Formula  Case  Functional  Remark  Result
Ga-Zn-O in the amorphous phase (Ga:Zn at. ratio 5:1)  Ga atom (bonded to 4 O; 3.61 Å from the defect) at an O vacancy (charge 0; the missing O was bonded to 1 Ga and 2 Zn; nearest metals Ga at 1.5 Å, Zn at 1.6 Å, Zn at 2.5 Å, Ga at 3.2 Å and Ga at 3.5 Å)  LAK on r2SCAN geometries  such values missed their lab check; a learned potential made the glass; the sign means little, as η is near 1  C_Q(⁷¹Ga) 14.4 MHz
amorphous 1:1:2 indium-gallium-zinc oxide  Ga atom (bonded to 4 O; 3.99 Å from the defect) at interstitial H (charge -1; as a hydroxyl; nearest metals Zn at 2.4 Å, Zn at 2.4 Å, Zn at 2.5 Å, Zn at 2.8 Å and In at 2.9 Å)  HSE06 on r2SCAN geometries  such values missed their lab check; a learned potential made the glass; it may ionize in a larger cell; metals trap two of the electrons, and in HSE06 such forms are almost never as stable as charge +1; includes a lasting rearrangement of the glass  C_Q(⁷¹Ga) -11.8 MHz
amorphous Ga-Zn oxide (Ga:Zn = 2:1)  Ga atom (bonded to 4 O; 3.29 Å from the defect) at an O vacancy holding two H (charge +2; as one H on metal and a hydroxyl; the missing O was bonded to 2 Ga and 1 Zn; nearest metals Zn at 1.7 Å, Ga at 1.8 Å, Ga at 3.1 Å, Ga at 3.3 Å and Ga at 3.3 Å)  HSE06 on r2SCAN geometries  such values missed their lab check; a learned potential made the glass; includes a lasting rearrangement of the glass  C_Q(⁷¹Ga) 20.3 MHz
amorphous 1:4:1 indium-gallium-zinc oxide  Ga atom (with a share of the trapped electrons; neighbours O at 1.88, 1.92 and 1.94 Å; nearest metal Ga at 2.56 Å; 1.84 Å from the defect) at an O vacancy holding one H (charge -1; as H on metal; the missing O was bonded to 3 Ga and 1 Zn; nearest metals Ga at 1.5 Å, Ga at 1.8 Å, Zn at 2.2 Å, Ga at 2.4 Å and Zn at 3.4 Å)  r2SCAN  such values missed their lab check; a learned potential made the glass; it may ionize in a larger cell; metals trap two of the electrons, and in HSE06 such forms are almost never as stable as charge +1  C_Q(⁷¹Ga) 26.1 MHz; η (EFG) 0.54
reduced-density amorphous InGaZnO4 (ρ = 4.75 g cm⁻³)  Ga atom (bonded to 4 O; to 5 O without the defect; 3.23 Å from the defect) at two interstitial H from a split H2 (charge 0; as one H on metal and a hydroxyl; the metals nearest to either H are Zn at 1.6 Å, Ga at 2.5 Å, Zn at 2.5 Å, Ga at 3.2 Å and In at 3.7 Å)  HSE06 on r2SCAN geometries  such values missed their lab check; a learned potential made the glass  C_Q(⁷¹Ga) -28.8 MHz
In-Ga-O in the amorphous phase (In:Ga at. ratio 1:5)  Ga atom (bonded to 4 O; to 5 O without the defect; 2.59 Å from the defect) at an O vacancy with one H 4.1 Å away (charge +1; as H on metal; the missing O was bonded to 3 Ga; the metals nearest to the vacant site are Ga at 2.2 Å, Ga at 2.6 Å, Ga at 2.9 Å, Ga at 3.1 Å and Ga at 3.1 Å)  HSE06 on r2SCAN geometries  such values missed their lab check; a learned potential made the glass  C_Q(⁷¹Ga) 19.0 MHz
amorphous-phase Ga2O3  Ga atom (bonded to 4 O at 1.78 to 1.89 Å), non-defective cell, melt-quench realization 5  LAK on r2SCAN geometries  such values missed their lab check; a learned potential made the glass  C_Q(⁷¹Ga) -22.2 MHz
amorphous 2:1:3 indium-gallium-zinc oxide  Ga atom (bonded to 4 O at 1.82 to 1.89 Å) (the higher in coupling of 2 such), non-defective cell, melt-quench realization 3  r2SCAN with semicore states  such values missed their lab check; a learned potential made the glass  C_Q(⁷¹Ga) -12.8 MHz
amorphous In-Ga-Zn oxide (In:Ga:Zn = 1:3:2)  Ga atom (bonded to 4 O; 3.78 Å from the defect) at interstitial H (charge +1; as a hydroxyl; nearest metals Ga at 2.4 Å, Zn at 2.6 Å, Ga at 2.7 Å, Ga at 2.9 Å and Zn at 3.0 Å)  HSE06 on r2SCAN geometries  such values missed their lab check; a learned potential made the glass  C_Q(⁷¹Ga) 16.2 MHz
amorphous 2:3:1 indium-gallium-zinc oxide  Ga atom (neighbours O at 1.80, 1.81, 1.89 and 1.90 Å; nearest metal Ga at 3.02 Å; 3.24 Å from the defect) at interstitial H (charge +1; as a hydroxyl; nearest metals Ga at 2.6 Å, In at 2.7 Å, In at 2.7 Å, Zn at 3.2 Å and Ga at 3.2 Å)  HSE06 on r2SCAN geometries  such values missed their lab check; a learned potential made the glass; includes a lasting rearrangement of the glass  C_Q(⁷¹Ga) 23.6 MHz; η (EFG) 0.67
Ga-Zn-O in the amorphous phase (Ga:Zn at. ratio 1:2)  Ga atom (neighbours O at 1.85, 1.87 and 1.91 Å; H at 1.58 Å; nearest metal Zn at 2.96 Å; 1.58 Å from the defect) at an O vacancy holding two H (charge +2; as one H on metal and a hydroxyl; the missing O was bonded to 1 Ga and 3 Zn; nearest metals Ga at 1.7 Å, Zn at 2.3 Å, Zn at 2.8 Å, Zn at 3.0 Å and Zn at 3.4 Å)  LAK on r2SCAN geometries  such values missed their lab check; a learned potential made the glass  C_Q(⁷¹Ga) -18.7 MHz; η (EFG) 0.76
amorphous In-Ga oxide (In:Ga = 2:1)  Ga atom (bonded to 4 O at 1.80 to 1.92 Å), defect-free, quenched sample 7  LAK on r2SCAN geometries  such values missed their lab check; a learned potential made the glass  C_Q(⁷¹Ga) -14.2 MHz
amorphous In-Ga oxide (In:Ga = 1:2)  Ga atom (bonded to 4 O; 2.51 Å from the defect) at an O vacancy (charge +2; the missing O was bonded to 3 Ga; nearest metals Ga at 2.1 Å, Ga at 2.4 Å, Ga at 2.5 Å, In at 3.2 Å and Ga at 3.3 Å)  r2SCAN  such values missed their lab check; a learned potential made the glass; the sign means little, as η is near 1  C_Q(⁷¹Ga) 8.1 MHz; η (EFG) 0.91
Ga-Zn-O in the amorphous phase (Ga:Zn at. ratio 1:1)  Ga atom (bonded to 4 O; 3.70 Å from the defect) at an O vacancy with one H 2.4 Å away (charge -1; as H on metal; the missing O was bonded to 1 Ga and 2 Zn; the metals nearest to the vacant site are Ga at 1.4 Å, Zn at 1.6 Å, Zn at 1.7 Å, Ga at 3.3 Å and Ga at 3.4 Å)  r2SCAN  such values missed their lab check; a learned potential made the glass; metals trap two of the electrons  C_Q(⁷¹Ga) -11.0 MHz; η (EFG) 0.66
amorphous 3:2:1 indium-gallium-zinc oxide  Ga atom (bonded to 5 O at 1.83 to 2.22 Å) (the higher in coupling of 2 such), non-defective cell, melt-quench realization 4  r2SCAN with semicore states  such values missed their lab check; a learned potential made the glass  C_Q(⁷¹Ga) 26.2 MHz
amorphous 1:1:4 indium-gallium-zinc oxide  Ga atom (bonded to 4 O; 2.61 Å from the defect) at interstitial H (charge -1; as a hydroxyl; nearest metals Ga at 2.4 Å, Ga at 2.6 Å, Ga at 2.6 Å, Zn at 2.7 Å and Zn at 2.8 Å)  LAK on r2SCAN geometries  such values missed their lab check; a learned potential made the glass; it may ionize in a larger cell; metals trap two of the electrons, and in HSE06 such forms are almost never as stable as charge +1; includes a lasting rearrangement of the glass; the sign means little, as η is near 1  C_Q(⁷¹Ga) 9.9 MHz